Computed values

When Cs2LiGaH4F2 (space group #12) (+1% uniaxial deformation along [001]) is calculated with GLLB-SC, the electron band mass is 0.68 mₑ. We ran DFT (LDA) on SrCdBiF (space group P4/nmm) and found that its electron band mass is 0.09 mₑ. We ran DFT (PBE) on lithium aluminate (LiAlO2) (space group #92) and found that its electron band mass is 0.47 mₑ. We ran GFN1-xTB (tight binding) on 4H-SiC (space group P63mc) (+2% biaxial strain in the (0001) plane) and found that its electron band mass is 0.55 mₑ. Measurements on unstrained SiC (4H, P63mc) find an electron mass of 0.36 m_e (conductivity). We ran DFT (PBEsol) on Ge2ZrTiO6 (space group #25) and found that its electron band mass is 0.44 mₑ. When BaCaYPO6 (space group #216) is calculated with DFT (PBE), the electron band mass is 0.94 mₑ. When ordered Sn0.75Ge0.25O2 (space group #47) is calculated with DFT (LDA), the electron band mass is 0.16 mₑ. When ordered AgCl0.25I0.75 (space group #156) (+2% uniaxial deformation along [11-20]) is calculated with PBE+D3(BJ), the electron band mass is 0.24 mₑ. We ran BLYP on MgCd2ZnS4 (space group #156) (+2% uniaxial deformation along [1-100], cell otherwise fixed) and found that its electron band mass is 0.18 mₑ. When Mg4CBr4 (space group I4/mmm) is calculated with PBE+D3, the electron band mass is 0.14 mₑ. When Sr2GaVO6 (space group #225) is calculated with WC, the electron band mass is 1.52 mₑ. When MgZn2Te3 (space group #44) (ε_biax = +1% in the (001) plane) is calculated with DFT (PBEsol), the electron band mass is 0.11 mₑ. When W3MoS8 (space group Imm2) (-1.6% biaxial strain in the (010) plane) is calculated with GFN1-xTB (tight binding) (remark: doubtful), the electron band mass is 1.09 mₑ. We ran DFT (PBE) on LaYSc2O6 (space group P-3m1) (+3% biaxial strain in the (10-10) plane, other dimensions held) and found that its electron band mass is 1.02 mₑ. We ran DFT (PBE) on La4HfZr2O12 (space group #148) (+2% uniaxial deformation along [11-20]) and found that its electron band mass is 1.30 mₑ. We ran WC on ordered InP0.8As0.2 (space group #82) and found that its electron band mass is 0.03 mₑ.